Calculations on an isolated pair of neutral Cl and Ag atoms (lowest electronic state found, positive if the Ag end is positive) with scalar-relativistic r2SCAN yield a dipole moment (1.2 Å apart) of 2.03 D, a dipole moment (1.3 Å apart) of 2.36 D, a dipole moment (1.4 Å apart) of 2.67 D, a dipole moment (1.5 Å apart) of 2.97 D, a dipole moment (1.6 Å apart) of 3.28 D and a dipole moment (1.8 Å apart) of 3.88 D. With PBE0-D3(BJ), we obtain for gaseous Mo(OtBu)4 (remark: a ground state's spin is unsure) a dipole moment of 0.09 D, a HOMO energy of -4.63 eV, a calculated HOMO-LUMO gap of 3.87 eV, a zero-point energy of 1320.9 kJ/mol, a standard entropy at 298 K of 768 J/(mol K) and a harmonic wavenumber of the strongest infrared band of 994 cm-1. Calculations on gaseous RhHCl2(PF3) with ωB97X-D3(BJ) yield a dipole moment of 1.84 D. Calculations on gaseous YCl3(NCMe) (name: (acetonitrile)trichloroyttrium) with ωB97M-V without VV10//ωB97X-D3(BJ) yield a dipole moment of 10.13 D. With PBE0-D3(BJ), we obtain for gaseous CuEt a dipole moment of 1.48 D, a HOMO energy of -6.01 eV, a calculated HOMO-LUMO gap of 4.31 eV, a zero-point energy of 167.9 kJ/mol, a standard entropy at 298 K of 288 J/(mol K) and a harmonic wavenumber of the strongest infrared band of 1158 cm-1. With scalar-relativistic r2SCAN, we obtain for a free pair of neutral technetium and iodine atoms (lowest state identified, negative values mean the iodine end is negative) a dipole moment (0.35 Å apart) of -3.94 D, a dipole moment (0.4 Å apart) of -3.32 D, a dipole moment (0.45 Å apart) of -3.73 D, a dipole moment (0.5 Å apart) of -4.06 D, a dipole moment (0.6 Å apart) of 0.45 D and a dipole moment (0.7 Å apart) of 0.09 D. With ωB97M-V without VV10//ωB97X-D3(BJ), we obtain for gaseous LaEtCl2 (name: dichloro(ethyl)lanthanum) a dipole moment of 4.17 D. Calculations on gaseous HfCpBr3 with PBE0-D3(BJ) yield a dipole moment of 4.04 D, a HOMO energy of -7.74 eV, a calculated HOMO-LUMO gap of 5.85 eV, a zero-point energy of 229.1 kJ/mol, a standard entropy at 298 K of 467 J/(mol K) and a harmonic wavenumber of the strongest infrared band of 844 cm-1.